First-principles data

We ran DFT-PBEsol on Sc3CoPt2 (P4/mmm) (at 4 GPa) (remark: doubtful) and found that its net magnetic moment is 0.06 μB/atom.

When Pb<sub>2</sub>ZnGe<sub>2</sub>O<sub>7</sub> (P-42<sub>1</sub>m) (at 3 GPa) is calculated with DFT (r2SCAN), the volume is 14.7 Å³/atom.

When TiNbCo<sub>2</sub>Cu (Ama2) is calculated with DFT (r2SCAN), the density of states within about 0.4 eV of the Fermi level is 0.772 states/eV per atom and the energy relative to the Pmc21 order is -2.599 meV/atom.

We ran MACE-MPA-0+D3(BJ) (machine-learned potential) on C5H3Cl2HgI2P (C2/c) and found that its volume is 21.4 Å³/atom.

When BaAg<sub>2</sub>SbSi (I4mm) (on the lattice of BaAg2GeSi) is calculated with DFT (r2SCAN), the mean distance to the nearest neighbour is 2.722 Å and the mean distance from the Sb site to its 5 nearest neighbours is 2.755 Å.

We ran HSE06+D3 on C<sub>14</sub>H<sub>4</sub>S<sub>12</sub> (P-1) (at 6 GPa) and found that its longest distance from H to its first shell of neighbours is 1.082 Å and its change in volume is -23.77 %.

We ran PET-OMat-S (machine-learned potential) on BaMn<sub>3</sub>O<sub>4</sub> (Cmmm) and found that its volume is 17.2 Å³/atom.

When Ta<sub>3</sub>TiMo<sub>2</sub>Pt<sub>2</sub> (I4mm) is calculated with DFT (r2SCAN), the lattice constant a is 4.602 Å, the lattice constant c is 12.40 Å, the density is 14.83 g/cm³ and the mean distance to the nearest neighbour is 2.758 Å.